Calculated properties

SrHgSiS4 (Pnn2); TASK; theoretical excess of the least direct gap over the band gap in TASK: 0.21 eV
MgBeSe2 (P-4m2); TASK; theoretical excess of the least direct gap over the band gap in TASK: 0.00 eV
ZrSnO3 (R3m); TASK; theoretical excess of the least direct gap over the band gap in TASK: 0.00 eV
beryllium diphosphide (P21/c); TASK; theoretical excess of the least direct gap over the band gap in TASK: 0.04 eV